{"compound": "trigonal Ag2LaLiP2", "space_group": "P-3m1, no. 164", "system": "(10-10) surface, 3.7 Å thick film", "method": "DFT-HSE06", "remark": "doubtful: the gap is so narrow that the bands may be crossed or inverted", "calculated lowest direct bandgap [eV]": 0.509}
{"compound": "Fe3Ni4", "space_group": "Immm", "system": "(001) surface, 8.7 Å film", "method": "DFT (LDA)", "total magnetic moment per atom [μ_B/atom]": 1.6}
{"compound": "tetragonal Cu3RuY4", "space_group": "P4/mmm, no. 123", "method": "DFT-r2SCAN", "atomic volume [Å3/atom]": 20}
{"compound": "monoclinic PtMnTe4", "space_group": "P2/m, no. 10", "method": "WC", "total magnetic moment per atom [μ_B/atom]": 0.4}